ωB97M-V//r2SCAN+rVV10 gives MeSO3H adsorbed on Si(100)-(2×1), with one OH and one H on each dimer, and every OH on the same side of the row (coverage 0.85 per nm², reacted: split into CH4SO2 (unbound) and O (on Si), 1 S-O bond opened) (remark: not checked against measurements; other products may be lower) an energy change on reactive adsorption of the gas-phase molecule (negative if exothermic) of -2.73 eV. ωB97M-V//r2SCAN+rVV10 gives CF3COOH/a-HfO2 with 6.7 surface OH groups per nm² (coverage 0.84 per nm², reacted: split into C2O2F3 (on Hf) and H (on O), 1 O-H bond opened) (remark: not checked against measurements; one small patch, and a learned potential made the glass; other products may be lower) an energy change on reactive adsorption of the gas-phase molecule (negative if exothermic) of -1.76 eV. rev-vdW-DF2//r2SCAN+rVV10 gives N,N'-diisopropyl-N'',N''-dimethylguanidine adsorbed on α-cristobalite SiO2(101) with 4.9 single silanols per nm² (coverage 0.61 per nm², reacted: C9H22N3 (with H from the surface, unbound)) (remark: the same calculation in r2SCAN+rVV10 missed its lab check; other products may be lower) an energy change on reactive adsorption of the gas-phase molecule (negative if exothermic) of -1.43 eV. vdW-DF2 gives Hf(MeCp)2Me(OMe) adsorbed on bare Ru(0001) (coverage 0.63 per nm², reacted: split into HfC13H17O (on Ru) and CH3 (on Ru), 1 Hf-C bond opened) (remark: the same calculation in r2SCAN+rVV10 missed its lab check; other products may be lower) an energy change on reactive adsorption of the gas-phase molecule (negative if exothermic) of -1.06 eV.